First-principles data

Q: What does DFT-r2SCAN give for AuIn4 (Ccce) (+2% biaxial strain in the (010) plane) (remark: doubtful)?
A: The strain energy is 4.000 meV per atom.

Q: What does DFT-PBE give for GaIn₂P₃ (I4̄m2) (remark: without LO-TO splitting)?
A: The maximum zone-center phonon frequency (no LO-TO splitting) is 331 cm⁻¹.

Q: What does DFT-PBEsol give for PtCoFe₆ (P4/mmm) (under biaxial strain of -0.8% in the (100) plane)?
A: The unit-cell parameter c is 5.712 angstrom, the mass per unit volume is 10.48 g cm⁻³, the mean nearest-neighbour distance is 2.441 angstrom, the minimum distance from Pt to its nearest neighbors is 2.510 angstrom, the longest Pt bond length in the first coordination shell is 2.529 angstrom and the strain along the (100) plane normal is 0.644 %.

Q: What does rev-vdW-DF2 give for CSi₂ (P3m1)?
A: The near-Fermi-level density of states (DOS, window half-width ≈ 0.4 eV) is 0.200 states/eV per atom.